Simulation summary

With PBEsol, we obtain for Zn adatom at a close-packed Mo(110) step an adsorption energy difference between the foot of the step and the terrace (step minus terrace, negative if the step is favored) of -0.656 eV.